| Crystal | Symmetry | Theory | Remark | Enthalpy of mixing ΔH_mix from the P63/mmc end members ThPt3 and ThAl3 [meV per atom] |
|---|---|---|---|---|
| ThAl2Pt | Cmcm, no. 63 | MACE-MPA-0 (machine-learned potential) | doubtful: the cell and its end members may not have kept one structure | -193.6 |